DFT results

According to DFT-r2SCAN, Hf2ZrIr2CuAl3 (Amm2, orthorhombic) has an absorption of a small sphere in water (400 to 700 nm) of 13 μm²/μm³ and an absorption of a small sphere in water (700 to 1350 nm) of 3.6 μm²/μm³.
At the DFT-r2SCAN level, ordered Zr0.5Ti0.5Ir (P4/mmm, tetragonal) shows an absorption of a small sphere in water (400 to 700 nm) of 9.6 μm²/μm³ and an absorption of a small sphere in water (700 to 1350 nm) of 4.0 μm²/μm³.
According to DFT-r2SCAN, PtSn4 (P4/nbm, tetragonal) has an absorption of a small sphere in water (400 to 700 nm) of 10 μm²/μm³ and an absorption of a small sphere in water (700 to 1350 nm) of 3.0 μm²/μm³.
According to DFT-r2SCAN, TiCrB4 (P6/mmm, hexagonal) has an absorption of a small sphere in water (400 to 700 nm) of 14 μm²/μm³ and an absorption of a small sphere in water (700 to 1350 nm) of 5.3 μm²/μm³.
According to DFT-r2SCAN, Ir2Pd3 (R-3m, rhombohedral) has an absorption of a small sphere in water (400 to 700 nm) of 9.6 μm²/μm³ and an absorption of a small sphere in water (700 to 1350 nm) of 1.7 μm²/μm³.
At the DFT-r2SCAN level, LaNiPtAl5 (Imm2, orthorhombic) shows an absorption of a small sphere in water (400 to 700 nm) of 14 μm²/μm³ and an absorption of a small sphere in water (700 to 1350 nm) of 5.9 μm²/μm³.
According to DFT-r2SCAN, Zr4N3 (C2/m, monoclinic) has an absorption of a small sphere in water (400 to 700 nm) of 20 μm²/μm³ and an absorption of a small sphere in water (700 to 1350 nm) of 5.9 μm²/μm³.
At the DFT-r2SCAN level, Sr2AlGe3 (Fmmm) shows an absorption of a small sphere in water (400 to 700 nm) of 16 μm²/μm³ and an absorption of a small sphere in water (700 to 1350 nm) of 9.0 μm²/μm³.
At the r2SCAN+rVV10 level, GaSbS (Cmc21) shows an absorption of a small sphere in water (400 to 700 nm) of 34 μm²/μm³ and an absorption of a small sphere in water (700 to 1350 nm) of 3.2 μm²/μm³.
According to DFT-r2SCAN, Hf2NbB6 (P6/mmm, hexagonal) has an absorption of a small sphere in water (400 to 700 nm) of 16 μm²/μm³ and an absorption of a small sphere in water (700 to 1350 nm) of 6.6 μm²/μm³.
At the r2SCAN+rVV10 level, La2YMgO (P4/mmm, tetragonal) shows an absorption of a small sphere in water (400 to 700 nm) of 24 μm²/μm³ and an absorption of a small sphere in water (700 to 1350 nm) of 6.1 μm²/μm³.
At the DFT-r2SCAN level, ZrIrPdIn (F-43m) shows an absorption of a small sphere in water (400 to 700 nm) of 13 μm²/μm³ and an absorption of a small sphere in water (700 to 1350 nm) of 8.4 μm²/μm³.
According to r2SCAN+rVV10, Sr2ZnBi2 (Ibam, orthorhombic) has an absorption of a small sphere in water (400 to 700 nm) of 9.4 μm²/μm³ and an absorption of a small sphere in water (700 to 1350 nm) of 1.3 μm²/μm³.
At the DFT-r2SCAN level, InTaSe2 (P-6m2, hexagonal) shows an absorption of a small sphere in water (400 to 700 nm) of 18 μm²/μm³ and an absorption of a small sphere in water (700 to 1350 nm) of 9.6 μm²/μm³.
At the DFT-r2SCAN level, VMo4 (C2/m, monoclinic) shows an absorption of a small sphere in water (400 to 700 nm) of 9.5 μm²/μm³ and an absorption of a small sphere in water (700 to 1350 nm) of 3.7 μm²/μm³.
At the DFT-r2SCAN level, ScRuRhGa (Pmmm, orthorhombic) shows an absorption of a small sphere in water (400 to 700 nm) of 13 μm²/μm³ and an absorption of a small sphere in water (700 to 1350 nm) of 8.2 μm²/μm³.